Calculated properties

Within PBEsol+DMFT, the (100) surface of V7Rh (I4/mmm) (6.3 Å film) is found to have a highest long-lived on-site d-electron moment in the paramagnetic (PM) phase of 0.558 μ_B, a max. instantaneous d moment of 2.085 μ_B and a mass enhancement m*/m of 1.450.
AlFe₂B₂ (P4/mbm) was studied in PBEsol+DMFT, where its highest long-lived on-site d-electron moment in the paramagnetic (PM) phase equals 0.733 μ_B, its max. instantaneous d moment equals 1.771 μ_B and its mass enhancement m*/m equals 2.408.
Within PBEsol+DMFT, Cd_Zn in MnBi₂ZnO₆ (R3) (sublattice concentration 1/4) is found to have a highest long-lived on-site d-electron moment in the paramagnetic (PM) phase of 2.942 μ_B and a max. instantaneous d moment of 3.136 μ_B.
The (11-20) surface of LiRuO3 (R3c) (5.0 Å film) was studied in PBEsol+DMFT, where its highest long-lived on-site d-electron moment in the paramagnetic (PM) phase equals 0.686 μ_B, its max. instantaneous d moment equals 1.808 μ_B and its mass enhancement m*/m equals 1.629.
Within PBEsol+DMFT, pyrite palladium pernitride (001) (film 4.8 angstroms in thickness) is found to have a highest long-lived on-site d-electron moment in the paramagnetic (PM) phase of 0.000 μ_B and a max. instantaneous d moment of 0.872 μ_B.
Within PBEsol+DMFT, Ni_Mo in scheelite-type barium molybdate (sublattice concentration 1/4) is found to have a highest long-lived on-site d-electron moment in the paramagnetic (PM) phase of 0.000 μ_B and a max. instantaneous d moment of 1.288 μ_B.
Within PBEsol+DMFT, TiAu2 (I4/mmm) is found to have a highest long-lived on-site d-electron moment in the paramagnetic (PM) phase of 0.429 μ_B and a max. instantaneous d moment of 1.687 μ_B.
NiRhSi₂ (P4mm) was studied in PBEsol+DMFT, where its highest long-lived on-site d-electron moment in the paramagnetic (PM) phase equals 0.032 μ_B and its max. instantaneous d moment equals 1.137 μ_B.
FeCs₂F₄ (I4/mmm) was studied in PBEsol+DMFT, where its highest long-lived on-site d-electron moment in the paramagnetic (PM) phase equals 3.921 μ_B and its max. instantaneous d moment equals 3.930 μ_B.
Within PBEsol+DMFT, Mn_Sn in fluorite-type Sn₂Pt (sublattice concentration 1/16) is found to have a highest long-lived on-site d-electron moment in the paramagnetic (PM) phase of 3.967 μ_B and a max. instantaneous d moment of 4.044 μ_B.
AlCuAg₂Se₄ (I4̄) was studied in PBEsol+DMFT, where its highest long-lived on-site d-electron moment in the paramagnetic (PM) phase equals 0.023 μ_B and its max. instantaneous d moment equals 0.403 μ_B.
Within PBEsol+DMFT, Pd₂GdGe₂ (Fmmm) is found to have a highest long-lived on-site d-electron moment in the paramagnetic (PM) phase of 0.016 μ_B, a max. instantaneous d moment of 0.749 μ_B and a mass enhancement m*/m of 1.014.
Within PBEsol+DMFT, Au substituting for Cu in AgCuNiSn (Ama2) (1 in 8) is found to have a highest long-lived on-site d-electron moment in the paramagnetic (PM) phase of 0.082 μ_B and a max. instantaneous d moment of 0.947 μ_B.
RhMnBaP₂ (I4̄m2) was studied in PBEsol+DMFT, where its highest long-lived on-site d-electron moment in the paramagnetic (PM) phase equals 0.639 μ_B and its max. instantaneous d moment equals 2.089 μ_B.
Within PBEsol+DMFT, Ni₅AuSe₈ (F4̄3m) is found to have a highest long-lived on-site d-electron moment in the paramagnetic (PM) phase of 0.152 μ_B and a max. instantaneous d moment of 1.097 μ_B.
kotulskite (PdTe) (P63/mmc) was studied in PBEsol+DMFT, where its highest long-lived on-site d-electron moment in the paramagnetic (PM) phase equals 0.028 μ_B, its max. instantaneous d moment equals 0.747 μ_B and its mass enhancement m*/m equals 1.032.
Within PBEsol+DMFT, a (100)-cut slab of PtIr₂Fe (roughly 8 angstroms thick) is found to have a highest long-lived on-site d-electron moment in the paramagnetic (PM) phase of 2.692 μ_B and a max. instantaneous d moment of 2.881 μ_B.
Ti4C2SSe (P-6m2) was studied in PBEsol+DMFT, where its highest long-lived on-site d-electron moment in the paramagnetic (PM) phase equals 0.080 μ_B and its max. instantaneous d moment equals 1.558 μ_B.
Pt substituting for Ni (site 1 of 3) in MnFe3Ni3 (R3m) (16.7% Pt) was studied in PBEsol+DMFT, where its highest long-lived on-site d-electron moment in the paramagnetic (PM) phase equals 2.953 μ_B and its max. instantaneous d moment equals 3.310 μ_B.
Within PBEsol+DMFT, Cl_O (3-fold site) in NiNaAsO₄ (R3̄) (sublattice concentration 1/24) is found to have a highest long-lived on-site d-electron moment in the paramagnetic (PM) phase of 1.878 μ_B and a max. instantaneous d moment of 1.915 μ_B.
Within PBEsol+DMFT, As substituting for V in B2 VRu (Pm-3m) (1 in 16) is found to have a highest long-lived on-site d-electron moment in the paramagnetic (PM) phase of 0.770 μ_B and a max. instantaneous d moment of 1.975 μ_B.
Within PBEsol+DMFT, RuPt (P-6m2) is found to have a highest long-lived on-site d-electron moment in the paramagnetic (PM) phase of 0.261 μ_B, a max. instantaneous d moment of 1.632 μ_B and a mass enhancement m*/m of 1.188.
Within PBEsol+DMFT, Cl_O (site 3 of 3) in FeNaSe₂O₈ (C2/m) (sublattice concentration 1/24) is found to have a highest long-lived on-site d-electron moment in the paramagnetic (PM) phase of 4.751 μ_B and a max. instantaneous d moment of 4.776 μ_B.
Hg_In (site 2 of 3) in In₈FeY₂ (Cmmm) (sublattice concentration 1/24) was studied in PBEsol+DMFT, where its highest long-lived on-site d-electron moment in the paramagnetic (PM) phase equals 1.124 μ_B and its max. instantaneous d moment equals 2.017 μ_B.
Ge_Si in Fe₃Sc₂Si (P6₃/mmc) (sublattice concentration 1/6) was studied in PBEsol+DMFT, where its highest long-lived on-site d-electron moment in the paramagnetic (PM) phase equals 1.173 μ_B and its max. instantaneous d moment equals 2.076 μ_B.
Within PBEsol+DMFT, the (100) surface of Sc2Co2Si (Immm) (3.8 Å film) is found to have a highest long-lived on-site d-electron moment in the paramagnetic (PM) phase of 0.100 μ_B, a max. instantaneous d moment of 1.389 μ_B and a mass enhancement m*/m of 1.116.
Within PBEsol+DMFT, Mn3FeAl4 (P4/mmm) is found to have a highest long-lived on-site d-electron moment in the paramagnetic (PM) phase of 2.104 μ_B and a max. instantaneous d moment of 2.652 μ_B.
Within PBEsol+DMFT, D022 Pd₃V (100) (film 5.7 angstroms in thickness) (remark: not the ground state) is found to have a highest long-lived on-site d-electron moment in the paramagnetic (PM) phase of 2.220 μ_B and a max. instantaneous d moment of 2.699 μ_B.
Within PBEsol+DMFT, Ga_B in orthorhombic ruthenium diboride (25% Ga-doped) is found to have a highest long-lived on-site d-electron moment in the paramagnetic (PM) phase of 0.045 μ_B and a max. instantaneous d moment of 1.503 μ_B.
Within PBEsol+DMFT, a (110)-cut slab of Ni₂W (~11 Å slab cut parallel to {111} of the cubic parent structure, with Co occupying the outermost Ni sites) is found to have a highest long-lived on-site d-electron moment in the paramagnetic (PM) phase of 0.333 μ_B, a max. instantaneous d moment of 1.501 μ_B and a mass enhancement m*/m of 1.375.
S substituting for B in Mn2FeB2 (P4/mbm) (12.5% S) was studied in PBEsol+DMFT, where its highest long-lived on-site d-electron moment in the paramagnetic (PM) phase equals 1.730 μ_B and its max. instantaneous d moment equals 2.510 μ_B.
InCuAgPd₂ (R3m) was studied in PBEsol+DMFT, where its highest long-lived on-site d-electron moment in the paramagnetic (PM) phase equals 0.012 μ_B and its max. instantaneous d moment equals 0.643 μ_B.